Simulation summary

[GAM] Sn2GeSi11 [P1, No. 1], substitutional Ga on the Sn site (GaSn) (next to 2 Si and 2 Sn), 1 out of 4: density of states within about 0.4 eV of the Fermi energy = 0.037 states/eV per atom
[rev-vdW-DF2] ScPt2Ga7 [Fmmm, No. 69], substitutional Sn on the Ga site (SnGa) (12-fold site), 1 out of 21: density of states within about 0.4 eV of the Fermi energy = 0.285 states/eV per atom
[r2SCAN+rVV10] LaCu10In [Pmmm, No. 47], substitutional Pd on the Cu site (PdCu) (site 3 of 5), 1 out of 20: density of states within about 0.4 eV of the Fermi energy = 0.386 states/eV per atom
[HSE06] Y2PtN2 [I4/mmm], neutral Pt-on-Y antisite, 25-atom cell: density of states within about 0.4 eV of the Fermi energy = 0.252 states/eV per atom